{"formula": "CuAl3As2Se2", "sg": "P-4m2", "xc": "r2SCAN", "r2SCAN high-frequency relative permittivity": 7.59}
{"formula": "Li5TlO4", "sg": "Pmmn", "xc": "r2SCAN", "r2SCAN high-frequency relative permittivity": 3.53}